Calculated properties

We ran r2SCAN+rVV10 on Fd-3m HfMo2(110) on Pnma YAlO3(001) (remark: this method failed a lab check: work of separation) and found that its work per unit area to separate the interface into two free surfaces is 2.65 J m-2.
We ran r2SCAN+rVV10 on Pt (100) (Fm-3m)/LiH (100) (Fm-3m), fit 2 (remark: this method failed a lab check: work of separation) and found that its work per unit area to separate the interface into two free surfaces is 2.11 J m-2.
We ran r2SCAN+rVV10 on GaN (11-20) (P6<sub>3</sub>mc)/ZnO (11-20) (P6<sub>3</sub>mc), fit 2 and found that its work per unit area to separate the interface into two free surfaces is 3.44 J m-2, its shortest distance across the interface is 1.93 Å and its interface dipole potential step ΔV is 0.152 eV.
We ran r2SCAN+rVV10 on K (110) (Im-3m)/TaC (100) (Fm-3m) and found that its work per unit area to separate the interface into two free surfaces is 0.675 J m-2, its shortest distance across the interface is 2.97 Å and its contact potential difference Φ(K) − Φ(TaC) is -1.16 eV.
When Cmcm YGe3(010) on F-43m BN(100) is calculated with r2SCAN+rVV10 (remark: this method failed a lab check: work of separation), the work per unit area to separate the interface into two free surfaces is 2.85 J m-2.
When MgO (100) (Fm-3m)/SrHfO<sub>3</sub> (101) (Pnma), fit 2 is calculated with r2SCAN+rVV10, the work per unit area to separate the interface into two free surfaces is 2.00 J m-2, the shortest distance across the interface is 2.10 Å and the interface dipole potential step ΔV is -0.430 eV.
When CaS (100) (Fm-3m)/InSe (0001) (R3m) is calculated with r2SCAN+rVV10, the work per unit area to separate the interface into two free surfaces is 0.268 J m-2, the shortest distance across the interface is 3.40 Å and the interface dipole potential step ΔV is -0.182 eV.
When P-3m1 Ba5Ta4O15(0001) on Fm-3m CsF(100) is calculated with r2SCAN+rVV10, the work per unit area to separate the interface into two free surfaces is 0.665 J m-2, the shortest distance across the interface is 2.57 Å and the interface dipole potential step ΔV is 0.702 eV.
We ran r2SCAN+rVV10 on W (100) (Im-3m)/HfN (100) (Fm-3m) and found that its work per unit area to separate the interface into two free surfaces is 6.60 J m-2, its shortest distance across the interface is 2.17 Å and its contact potential difference Φ(W) − Φ(HfN) is 2.02 eV.
We ran r2SCAN+rVV10 on NaMgF<sub>3</sub> (010) (Pnma)/Bi<sub>2</sub>TeO<sub>6</sub> (010) (Cmce) and found that its work per unit area to separate the interface into two free surfaces is 1.27 J m-2, its shortest distance across the interface is 2.03 Å and its interface dipole potential step ΔV is -0.976 eV.
We ran r2SCAN+rVV10 on GdScO<sub>3</sub> (001) (Pnma)/LaScO<sub>3</sub> (001) (Pnma), fit 2 and found that its work per unit area to separate the interface into two free surfaces is 3.28 J m-2, its shortest distance across the interface is 2.08 Å and its interface dipole potential step ΔV is 0.228 eV.
When Ti (10-10) (P6<sub>3</sub>/mmc)/CaCrO<sub>4</sub> (100) (I4<sub>1</sub>/amd) is calculated with r2SCAN+rVV10 (remark: this method failed a lab check: work of separation), the work per unit area to separate the interface into two free surfaces is 5.52 J m-2.